Crystal  Space group  System  Theory  ΔEf [eV]
SnGe5N8  No. 82  neutral V(Ge) center (site 2 of 2), supercell size: 28 atoms, reference: pure elements  r²SCAN  7.3